DFT results

* NiYSi (#194): GGA-PBEsol frequency of the lowest Γ-point optical mode (negative values denote imaginary frequencies) 90.13 cm-1
* AlIn3Sb3As (#25): MACE-MPA-0 (machine-learned potential) cell volume per atom 32.5 A^3/atom
* MgLaZn2Ga (I-4m2): r2SCAN meta-GGA calculated density 5.792 g cm⁻³, average nearest-neighbor distance 2.714 Å, lattice parameter a 4.332 Å, c lattice constant 11.12 Å, Ga-site bond length averaged over the 4 nearest neighbours 2.658 Å
* Cs2SeI4 (#139): SevenNet-0 (machine-learned potential) (remark: without LO-TO splitting) highest phonon wavenumber at q = 0 (without LO–TO splitting) 139 cm-1
* PdNb2Si2 (#71), -1.5% uniaxial strain along [100]: r2SCAN meta-GGA cell volume per atom 15.1 A^3/atom
* RhCo4 (#87), +1% biaxial strain in the (001) plane: HSE06 hybrid DFT total magnetic moment per atom 1.77 μ_B/atom
* anatase-type ZrO2, -1.2% biaxial strain in the (110) plane: CAM-B3LYP calculated band gap Eg 8.72 eV; vs lab value: unstrained ZrO2 (phase not stated): band gap = 5.8 eV (indirect)
* Ni5Hf (#65): vdW-DF-cx average DOS within approximately ±0.2 eV of the Fermi level 1.010 states/eV per atom
* TiAg (Pmma), +1.2% biaxial strain in the (010) plane: r2SCAN meta-GGA frequency of the lowest Γ-point optical mode (negative values denote imaginary frequencies) 85.48 cm-1
* Ca3Al3Si2NbO14 (P321): GGA-PBEsol elastic modulus C44 44.11 GPa, Poisson's ratio νH in the Hill approximation 0.321, polycrystalline longitudinal sound velocity 6.897 km s⁻¹, transverse wave speed cT in a polycrystalline solid 3.539 km s⁻¹, elastic-constant Debye temperature TD 519.0 K
* Mn2SiSe4 (Cmmm): MACE-MPA-0 (machine-learned potential) isotropic shear modulus μ (Hill approximation) 28.91 GPa, Young's modulus (Voigt–Reuss–Hill average) 72.59 GPa, Poisson's ratio νH in the Hill approximation 0.256, polycrystalline longitudinal sound velocity 4.193 km s⁻¹, transverse wave speed cT in a polycrystalline solid 2.403 km s⁻¹, elastic-constant Debye temperature TD 285.8 K
* CsKPdCl4 (Pmmm), -3% biaxial strain in the (001) plane: LAK calculated lowest direct bandgap 1.951 eV